Simulation summary

formula  system  functional  remark  result
fluorinated m-HfO2(-111) at a coverage of 18.3 F atoms nm⁻²  C atom (bonded to H, 2 C and Mg; C-C 1.39 to 1.49 Å, C-Mg 2.28 Å) of intact adsorbed MgCp2, adsorbed at a surface density of 0.76 × 10¹⁴ per cm²  r2SCAN+rVV10  the surface is metastable, as it has a lower form; partly dissociated, with a bond stretched by over 18%; a bond of the surface opens  carbon–hydrogen bond length 1.09 Å; vertical position with respect to the top non-H surface atom prior to adsorption 1.6 Å
α-cristobalite SiO2(101) with 4.9 single silanols per nm²  C atom (in C5H14OSbSiTe; bonded to 3 H and Si; one of 3 alike) of the adsorbed product of the step O-Sb(OEt)2* + Te(SiMe3)2 → O-Sb(OEt)(Te(SiMe3))* + SiMe3(OEt) (earlier: Sb(OEt)3 binds at O-H and loses OEt as EtOH), coverage 0.61 per nm²  r2SCAN+rVV10  the product may have lower forms  carbon–hydrogen bond length 1.09 Å; carbon–silicon bond length 1.86 Å; vertical position with respect to the top non-H surface atom prior to adsorption 3.1 Å
GaN(0001) with NH3 adsorbed on a quarter of the first-layer Ga atoms and NH2 on all the others  C atom (in C2H3O2, which has no bond to the surface; bonded to 3 H and C) of reacted acetic acid (split into C2H3O2 (with no bond to the surface) and H (on N)), adsorbed at a surface density of 0.95 × 10¹⁴ per cm²  r2SCAN+rVV10  the slab has an unscreened polarization field; other products may be lower  carbon–hydrogen bond length 1.09 Å; r(C-C) 1.51 Å; vertical position with respect to the top non-H surface atom prior to adsorption 4.2 Å
clean Cu(111) surface  C atom (bonded to H, N and 2 C; one of 2 alike) of intact adsorbed (di-sec-butylamino)silane, adsorbed at a surface density of 1.14 × 10¹⁴ per cm²  r2SCAN+rVV10  -  carbon–hydrogen bond length 1.10 Å; carbon–nitrogen bond length 1.48 Å; r(C-C) 1.53 Å; vertical position with respect to the top non-H surface atom prior to adsorption 3.2 Å
bare Co(0001)  C atom (bonded to 2 H and 2 C; one of 2 alike) of intact adsorbed BuNH2, coverage 1.19 per nm²  r2SCAN+rVV10  -  carbon–hydrogen bond length 1.10 Å; r(C-C) 1.52 Å; vertical position with respect to the top non-H surface atom prior to adsorption 3.5 Å
hydroxylated alpha-phase Al2O3 (0001) with 15.3 × 10¹⁴ bridging OH groups per cm²  C atom (in C4H10O2Si; bonded to 2 H, O and C; one of 2 alike) of the adsorbed product of the step O-H* + O-Si(OEt)3* → (O)2Si(OEt)2* + EtOH (earlier: Si(OEt)4 binds at O-H and loses OEt as EtOH), adsorbed at a surface density of 0.73 × 10¹⁴ per cm²  r2SCAN+rVV10  the product may have lower forms  carbon–hydrogen bond length 1.10 Å; carbon–oxygen bond length 1.44 Å; r(C-C) 1.51 Å; vertical position with respect to the top non-H surface atom prior to adsorption 3.0 Å
pristine TiN(100)  C atom (in CH3; bonded to 3 H, and to Ti of the surface) of the adsorbed product of the step AlMe2(OiPr) → AlMe(OiPr)* + Me*, adsorbed at a surface density of 0.86 × 10¹⁴ per cm²  r2SCAN+rVV10  the program warned about the relaxation's electronic state; the product may have lower forms  carbon–hydrogen bond length 1.10 Å; adsorbate–substrate bond distance d(C–Ti) 2.17 Å; vertical position with respect to the top non-H surface atom prior to adsorption 2.3 Å
hydroxylated hexagonal La2O3(0001), with 10.0 OH per nm²  C atom (in C2H6In; bonded to 3 H and In; one of 2 alike) of the adsorbed product of the step O-H* + InMe3 → O-InMe2* + CH4, coverage 0.83 per nm²  r2SCAN+rVV10  one of several forms of this termination; the surface is metastable, as it has a lower form; the product may have lower forms  carbon–hydrogen bond length 1.09 Å; carbon–indium bond length 2.18 Å; vertical position with respect to the top non-H surface atom prior to adsorption 2.2 Å
bare Al(111)  C atom (in CH3; bonded to 3 H, and to Al of the surface) of the adsorbed product of the step AlMe3 → AlMe2* + Me*, coverage 0.91 per nm²  r2SCAN+rVV10  the product may have lower forms  carbon–hydrogen bond length 1.09 Å; adsorbate–substrate bond distance d(C–Al) 2.01 Å; vertical position with respect to the top non-H surface atom prior to adsorption 2.6 Å
clean NiSi(010) surface (indexed in Pnma with b as the shortest axis)  C atom (bonded to H and 2 C) of intact adsorbed CpH, adsorbed at a surface density of 0.89 × 10¹⁴ per cm²  r2SCAN+rVV10  the thin slab distorts; the surface is metastable, as it has a lower form  carbon–hydrogen bond length 1.08 Å; d_min(C–C) 1.36 Å; longest C–C bond length 1.50 Å; vertical position with respect to the top non-H surface atom prior to adsorption 2.1 Å
clean Rh(111) surface  C atom (bonded to H and 2 C, and to Rh of the surface; one of 4 alike) of intact adsorbed CpH, adsorbed at a surface density of 1.01 × 10¹⁴ per cm²  r2SCAN+rVV10  -  carbon–hydrogen bond length 1.09 Å; d_min(C–C) 1.46 Å; longest C–C bond length 1.49 Å; adsorbate–substrate bond distance d(C–Rh) 2.13 Å; vertical position with respect to the top non-H surface atom prior to adsorption 2.1 Å
Si(100)-(2×1) slab with one OH at the same end of every dimer in a row and one H at the opposite end  C atom (in a molecule with no bond to the surface; bonded to 2 H, N and C) of intact adsorbed BuNH2, adsorbed at a surface density of 0.85 × 10¹⁴ per cm²  r2SCAN+rVV10  the surface is metastable, as it has a lower form  carbon–hydrogen bond length 1.09 Å; carbon–nitrogen bond length 1.47 Å; r(C-C) 1.52 Å; vertical position with respect to the top non-H surface atom prior to adsorption 2.1 Å
clean Ti(0001) surface  C atom (in C6H12NSi2; bonded to 3 H and Si; C-Si 1.86 Å) of reacted SiMe3(NHSiMe3) (split into C6H12NSi2 (on Ti) and 7 × H (on Ti)), adsorbed at a surface density of 0.84 × 10¹⁴ per cm²  r2SCAN+rVV10  other products may be lower  carbon–hydrogen bond length 1.09 Å; vertical position with respect to the top non-H surface atom prior to adsorption 4.2 Å
pristine RuAl(110)  C atom (bonded to H and 2 C, and to Al and Ru of the surface; one of 2 alike) of intact adsorbed (benzene)(1,3-cyclohexadiene)ruthenium, adsorbed at a surface density of 1.00 × 10¹⁴ per cm²  r2SCAN+rVV10  partly dissociated, with a bond stretched by over 18%; at best metastable, as a reacted form is lower  carbon–hydrogen bond length 1.10 Å; d_min(C–C) 1.45 Å; longest C–C bond length 1.52 Å; adsorbate–substrate bond distance d(C–Al) 2.22 Å; adsorbate–substrate bond distance d(C–Ru) 2.28 Å; vertical position with respect to the top non-H surface atom prior to adsorption 1.9 Å
bare CoSi2(111), ending in a Si-Co-Si trilayer  C atom (in CH3; bonded to 3 H, and to Si of the surface) of reacted InMe3 (split into CH3In (on Co and Si), CH3 (on Co and Si) and CH3 (on Si)), coverage 0.91 per nm²  r2SCAN+rVV10  other products may be lower  carbon–hydrogen bond length 1.09 Å; adsorbate–substrate bond distance d(C–Si) 1.90 Å; vertical position with respect to the top non-H surface atom prior to adsorption 1.9 Å
pristine InP(110)  C atom (bonded to H, N and C; one of 2 alike) of intact adsorbed pyridine, adsorbed at a surface density of 0.68 × 10¹⁴ per cm²  r2SCAN+rVV10  -  carbon–hydrogen bond length 1.08 Å; carbon–nitrogen bond length 1.34 Å; r(C-C) 1.38 Å; vertical position with respect to the top non-H surface atom prior to adsorption 2.0 Å
clean Mo(110) surface  C atom (bonded to 2 H, N and C; one of 6 alike) of intact adsorbed Ta(NtBu)(NEt2)3, adsorbed at a surface density of 0.65 × 10¹⁴ per cm²  r2SCAN+rVV10  -  carbon–hydrogen bond length 1.09 Å; carbon–nitrogen bond length 1.48 Å; r(C-C) 1.52 Å; vertical position with respect to the top non-H surface atom prior to adsorption 3.0 Å
clean Ta(110) surface  C atom (in C2H6Ga; bonded to 3 H and Ga) of the adsorbed product of the step GaMe3 → GaMe2* + Me*, adsorbed at a surface density of 0.81 × 10¹⁴ per cm²  r2SCAN+rVV10  the product may have lower forms  carbon–hydrogen bond length 1.09 Å; carbon–gallium bond length 1.96 Å; vertical position with respect to the top non-H surface atom prior to adsorption 4.0 Å
amorphous InGaZnO4 with 6.9 OH per nm²  C atom (in C12H33HfN4; bonded to 3 H and C; one of 4 alike) of reacted Hf(NEtMe)4 (turned into C12H33HfN4 (with H from the slab, on Ga and O)), coverage 0.43 per nm²  r2SCAN+rVV10  one small patch, and a learned potential made the glass; the surface is metastable, as it has a lower form; other products may be lower  carbon–hydrogen bond length 1.09 Å; r(C-C) 1.53 Å; vertical position with respect to the top non-H surface atom prior to adsorption 5.1 Å
bare β-Si3N4(0001)  C atom (bonded to 2 H, O and C; C-O 1.45 Å, C-C 1.51 Å; one of 2 alike) of intact adsorbed Si(OEt)4, coverage 0.67 per nm²  r2SCAN+rVV10  the surface is metastable, as it has a lower form; partly dissociated, with a bond stretched by over 18%  carbon–hydrogen bond length 1.09 Å; vertical position with respect to the top non-H surface atom prior to adsorption 2.1 Å
hydroxylated (-111) surface of monoclinic ZrO2 with 4.5 bridging OH groups per nm²  C atom (bonded to 3 H and N; one of 6 alike) of intact adsorbed ZrCp(NMe2)3, adsorbed at a surface density of 0.75 × 10¹⁴ per cm²  r2SCAN+rVV10  partly dissociated, with a bond stretched by over 18%; a bond of the surface opens  carbon–hydrogen bond length 1.09 Å; carbon–nitrogen bond length 1.47 Å; vertical position with respect to the top non-H surface atom prior to adsorption 1.4 Å
bare cubic TaN(100), distorted  C atom (bonded to H, 2 C and Co; one of 4 alike) of intact adsorbed CoCp2, coverage 0.65 per nm²  r2SCAN+rVV10  the thin slab distorts; the surface is metastable, as it has a lower form; partly dissociated, with a bond stretched by over 18%  carbon–hydrogen bond length 1.08 Å; d_min(C–C) 1.41 Å; longest C–C bond length 1.46 Å; carbon–cobalt bond length 2.33 Å; vertical position with respect to the top non-H surface atom prior to adsorption 2.3 Å